First-principles data

We ran r²SCAN on a tetragonal K₄Cu₂Te₂S(103) slab (#121) (remark: perhaps lowered by a distortion) and found that its specific surface energy is 0.16 J/m2.
We ran r2SCAN+rVV10 on a tetragonal Pd₃Pb₃Bi₄(112) slab (#87) and found that its specific surface energy is 0.68 J/m2.
When a monoclinic ScMoGaGe₃(10-1) slab (#5) is calculated with r²SCAN, the specific surface energy is 1.27 J/m2.
When a hexagonal Cu₃Sb(21-30) slab (#194) is calculated with r2SCAN+rVV10, the specific surface energy is 0.96 J/m2.
We ran r²SCAN on the (011) surface of Y2Te3O12 (Pbcn) and found that its specific surface energy is 0.69 J/m2.
We ran r²SCAN on the (201) surface of GeTe (P213) and found that its specific surface energy is 0.26 J/m2.
We ran r2SCAN+rVV10 on a tetragonal Na₇BiS₂(101) slab (#109) and found that its specific surface energy is 0.41 J/m2.
We ran r²SCAN on a tetragonal ZrSiAs(001) slab (#129) and found that its specific surface energy is 0.74 J/m2.
When a tetragonal Mg₂NiRhAs₂(113) slab (#115) (no spin) is calculated with r²SCAN, the specific surface energy is 0.84 J/m2.
We ran r²SCAN on the (151) surface of NdPbGe (Cmcm) (remark: perhaps lowered by a distortion) and found that its specific surface energy is 0.63 J/m2.
When a tetragonal RbYTe₄(001) slab (#125) is calculated with r2SCAN+rVV10, the specific surface energy is 0.37 J/m2.
We ran r²SCAN on a triclinic Zn₈Be₈Ge₁₆PN₃₁(1-11) slab (#1) (remark: perhaps lowered by a distortion) and found that its specific surface energy is 2.07 J/m2.
When a hexagonal Ti₂Mo₃N₆(11-23) slab (#193) is calculated with r²SCAN, the specific surface energy is 1.77 J/m2.
We ran r²SCAN on a trigonal Ba₄Sr₄Ca₄H₅F₁₉(01-11) slab (#156) and found that its specific surface energy is 0.43 J/m2.
When a trigonal Mn₂Cr₅SbO₁₂(0001) slab (#164) is calculated with r2SCAN+U (remark: may be polar), the specific surface energy is 0.86 J/m2.
We ran r2SCAN+rVV10 on the (010) surface of Tl4SiCS6 (P-1) and found that its specific surface energy is 0.27 J/m2.
We ran r2SCAN+rVV10 on a trigonal ordered CaSe₀.₅S₀.₅(01-16) slab (#156) (another cut) (remark: may be polar) and found that its specific surface energy is 0.89 J/m2.
We ran r²SCAN on an orthorhombic VW₂B₄(015) slab (#71) and found that its specific surface energy is 2.35 J/m2.
When the (010) surface of Ca11CdW2O12F12 (P1) is calculated with r2SCAN+rVV10, the specific surface energy is 0.94 J/m2.
When an orthorhombic Ba₃SnSi₃Se(210) slab (#62) is calculated with r2SCAN+rVV10, the specific surface energy is 0.60 J/m2.
We ran r2SCAN+rVV10 on the (111) surface of Ba12Ga3O4 (Im-3) and found that its specific surface energy is 0.56 J/m2.
We ran GGA-PBEsol on the (11-1) surface of SrMgCdP2 (P21/m) and found that its specific surface energy is 0.56 J/m2.
We ran r2SCAN+rVV10 on an orthorhombic Rb₃CoSe₃(001) slab (#64) and found that its specific surface energy is 0.22 J/m2.
We ran r²SCAN on an orthorhombic Hf₂PtN(010) slab (#63) and found that its specific surface energy is 1.88 J/m2.